Computed values

Compound & Space group & Theory & ΔE$_{f}$ [eV atom⁻¹] \\
\hline
Mg8Sn8Sb15S & C2 & HSEsol & -0.20 \\
lithium manganese iodide (Li$_{2}$Mn$_{3}$I$_{8}$) & R$\bar{3}$m & r2SCAN+rVV10 & -0.93 \\